1. gas-phase ion-pair formation e⁻ + ScCl3(NHMe2) → ScCl2(NHMe2)⁺ + Cl⁻ + e⁻: r²SCAN-D4//ωB97X-D3(BJ) (remark: not checked against measurements) reaction threshold energy from thermochemistry at 0 K 7.74 eV
2. gas-phase dissociative electron attachment e⁻ + InCl(OtBu) → InCl + OtBu⁻: PBE0-D3(BJ)//ωB97X-D3(BJ) (remark: not checked against measurements) reaction threshold energy from thermochemistry at 0 K -0.54 eV